Relaxed structures from a DFT study of the etch step (*O)2SiF2 + CHF3(g) → (*O)SiF3 + *OCHF2 (CHF3 breaking the Si-O back bond; once the site has reacted with 1 HF) on amorphous SiO2 with 4.1 F per nm²

They can include metastable forms, forms that only their symmetry keeps from distorting, and reference structures, such as a clean host or a free molecule. Many lattices were held, and may come from another functional. Learned potentials proposed many of the starting structures, and made any amorphous part.

A slab (1 C, 10 F, 8 H, 54 O and 29 Si atoms), relaxed in r2SCAN+rVV10 with the first 34 atoms held:
102
Lattice="12.0481 0 0 -0.1842 12.0409 0 0 0 25" pbc="T T F"
H 6.495 8.504 6
H 1.397 2.37 6.221
H 5.891 4.253 6.189
H 11.44 11.547 6.236
O 0.269 11.59 6.618
O 0.771 2.226 6.933
O 8.161 3.645 7.092
H 10.634 4.226 7.212
Si 6.606 3.958 7.436
Si 6.571 8.685 7.449
Si 0.771 0.764 7.654
O 7.192 10.182 7.744
H 2.94 4.14 7.884
Si 9.444 3.98 8.027
O 5.941 2.668 8.148
O 7.549 7.546 8.092
O 5.076 8.57 8.086
O 2.237 0.405 8.21
O 6.488 5.182 8.481
O 9.145 0.083 8.704
O 11.695 0.874 8.784
O 9.067 5.368 8.81
O 3.884 10.753 8.875
O 9.703 2.679 8.951
Si 7.654 6.183 8.968
Si 7.948 10.878 9
Si 3.326 0.06 9.346
Si 10.2 1.178 9.301
Si 4.285 9.267 9.312
O 8.806 9.659 9.647
O 2.968 8.441 9.835
O 6.863 11.426 10.101
O 5.329 9.28 10.562
O 2.308 11.819 10.685
Si 2.927 4.27 9.351
O 2.959 5.868 9.497
Si 5.331 2.522 9.637
O 4.488 1.143 9.66
O 4.296 3.698 9.991
O 1.694 3.584 10.186
O 7.351 6.493 10.522
O 6.595 2.7 10.633
Si 2.866 7.024 10.593
O 10.256 1.035 10.905
Si 9.281 9.539 11.196
O 1.458 6.797 11.366
O 10.839 9.889 11.367
O 4.167 7.042 11.572
Si 1.274 3.247 11.733
Si 7.164 11.554 11.707
O 11.712 3.055 11.819
O 9.005 8.067 11.783
Si 7.526 2.571 11.94
O 9.044 3.139 11.873
Si 4.997 8.405 11.923
Si 7.699 7.13 11.958
Si 2.057 0.279 12.15
Si 10.367 2.182 12.054
O 8.415 10.604 12.05
O 7.709 0.998 12.177
O 2.031 1.899 12.241
O 0.365 11.79 12.32
O 6.435 7.983 12.529
O 1.696 4.521 12.671
Si 11.661 10.406 12.654
F 5.037 4.549 12.765
Si 1.235 6.074 12.803
O 5.99 11.157 12.762
O 4.034 9.246 12.907
F 4.805 2.387 12.982
O 8.06 5.974 13.012
O 0.646 9.222 13.03
O 6.828 3.312 13.228
O 2.802 11.609 13.271
C 5.501 3.475 13.448
O 11.75 6.127 13.363
O 10.368 1.445 13.484
O 2.035 7.048 13.851
O 10.681 10.814 13.882
Si 3.434 10.295 13.985
Si 1.296 8.443 14.303
F 9.381 4.248 14.434
Si 6.064 11.252 14.385
Si 10.654 0.255 14.533
H 5.285 3.604 14.511
Si 8.643 5.635 14.46
O 6.601 0.688 14.913
Si 11.337 6.589 14.879
O 9.732 6.732 14.948
O 2.366 9.485 14.915
F 7.176 10.264 14.921
O 4.634 10.787 14.949
F 11.998 0.637 15.274
O 0.059 7.974 15.257
F 7.465 5.573 15.493
O 9.428 0.164 15.58
F 11.798 5.483 15.899
H 8.999 11.319 15.866
F 7.976 2.593 16.085
Si 6.868 1.51 16.262
F 5.547 2.282 16.628
F 7.211 0.549 17.451
